Task: estimate the DFT-r2SCAN result for oxygen at the nitrogen position in Hf3GeCN in P-3m1, No. 164 (O doping level: 12.5%).
Answer: unit cell dimension a 3.249 angstrom, c 18.80 angstrom, average of the 6 shortest interatomic distances from the doping site 2.335 angstrom and volumetric strain based on volume per atom 0.091 %

Task: estimate the DFT-r2SCAN result for titanium at the tin position in CuSbSnS4 in Imma, No. 74 (1 of 4 replaced).
Answer: unit cell dimension a 7.445 angstrom, b-axis lattice constant 7.558 angstrom, c 10.63 angstrom, average of the 6 shortest interatomic distances from the doping site 2.476 angstrom and volumetric strain based on volume per atom -2.105 %

Task: estimate the DFT-r2SCAN result for RaPtBiO6 in P312.
Answer: unit cell dimension a 5.456 angstrom and c 5.954 angstrom

Task: estimate the r2SCAN+rVV10 result for rhenium at the niobium position in 1T-niobium diselenide (1 of 9 replaced).
Answer: unit cell dimension a 3.461 angstrom, c 6.340 angstrom, average of the 6 shortest interatomic distances from the doping site 2.594 angstrom and volumetric strain based on volume per atom -0.501 %